Simulation summary

Within DFT (r2SCAN), Cs3InF6 (I4/mmm) is found to have a formation energy of -2.93 eV per atom.
Within PET-OMat-S (machine-learned potential), Pb4MgS3Se2 (I4mm) is found to have a formation energy of -0.66 eV per atom.